DFT results

Within LAK on r2SCAN geometries, an O atom (bonded to 1 In, 1 Ga and 2 Zn; 3.55 Å from the defect) at interstitial H (charge +1; as a hydroxyl; nearest metals Zn at 2.6 Å, Ga at 2.6 Å, Zn at 2.7 Å, In at 2.8 Å and In at 3.2 Å) in amorphous InGaZnO4 (cooled at 3 K/ps) (remark: such values missed their lab check; a learned potential made the glass; includes a lasting rearrangement of the glass) is found to have an electric quadrupole coupling constant C_Q of the O-17 nucleus of 3.20 MHz.